Calculated properties

transition-state theory on rev-vdW-DF2//r²SCAN+rVV10 gives the reaction O-H* + Hf(OtBu)4 → O-Hf(OtBu)3* + tBuOH (Hf(OtBu)4 = tetrakis(tert-butoxo)hafnium) at a full inhibitor layer of (dimethylamino)trimethylsilane (bound by SiMe3(NMe2) + H* → SiC3H9* + C2H7N; 2.8 per nm²) on amorphous SiO2 with 4.1 OH per nm² (1.45 nm² cell, gas at 10 Pa) (remark: not checked against measurements; from a constrained structure, not a true saddle; one patch of a glass that a learned potential made; the slab has a lower form; with estimated vibrations) an Arrhenius Ea of the reaction from the adsorbed state at 250 °C of 2.49 eV, a log10 of the first-order rate constant for reaction of the adsorbed species, in s⁻¹, at 250 °C of -15.3 and a log10 of the reactive sticking coefficient at 250 °C of -30.0.